First-principles data

crystal & symmetry & theory & remark & energy of mixing from Cd2Zn4STe5 and Cd2Zn4SSe5 in the Cm structure [meV/atom] \\
\hline
monoclinic Cd2Zn4STeSe4 & Cm, no. 8 & revPBE0 & doubtful: it includes the strain energy of another functional's geometry & 10.87 \\